| formula | symmetry | case | method | result |
|---|---|---|---|---|
| TiSn3S4Te4 | No. 12 | under +5.4% shear between [100] and [010] | PBEsol | density of states within about 0.4 eV of the Fermi level 0.409 states/eV per atom; energy relative to the unstrained cell 5.243 meV/atom; shear stress 1.151 GPa |
| GaZnInO4 | No. 160 | - | PBEsol | volume 12 Å³/atom |